DFT results

Task: estimate the rSCAN result for Al3 O6 Sc1 (R3) (biaxially strained by -0.5% in the (0001) plane) (remark: doubtful).
Answer: directionally averaged hole effective mass (harmonic mean) 2.886 m_0